Calculated properties

Au3Ag2S3 in C2 was studied in r2SCAN+rVV10, where its nearest-neighbour Au–S distance equals 2.30 Å and its nearest-neighbour Ag–S distance equals 2.50 Å. ULiK2Se4 in P2/m was studied in r2SCAN+rVV10, where its E_hull equals 25 meV per atom, its E_coh per atom equals 3.98 eV/atom, its calculated density equals 4.81 g/cm^3 and its spin-orbit-corrected formation energy per atom equals -1.462 eV/atom. Within r2SCAN, Ca3Rh2Si4 in C2/m is found to have a density of states at the Fermi level of 0.40 per eV per atom. MnCo3Na3O8 in R-3m was studied in r2SCAN+U, where its magnetic moment per atom equals 0.00 μB per atom.